A two-dimensional (2D) nanosheet of ordered GaSe₀.₅S₀.₅ [#156] (3-layer) was studied in r2SCAN+D3(BJ) (remark: doubtful), where its ionization energy equals 6.03 eV.
A neutral Li interstitial in W₃NbS₈ [#25] (24-atom supercell) was studied in GFN1-xTB (tight binding), where its density of states within about 0.4 eV of the Fermi energy equals 0.196 states/eV per atom.